First-principles data

According to DFT-HSE06, In5AgMg4 (P4/mmm) (remark: doubtful: it includes the strain energy of another functional's geometry) has a heat of formation of -0.10 eV/atom.

At the SCAN level, aluminum at the titanium position in SnTiS2Se2 (P-3m1) (1 in 4) (remark: doubtful: it includes the strain energy of another functional's geometry) shows a ΔE_sub of 2.02 eV.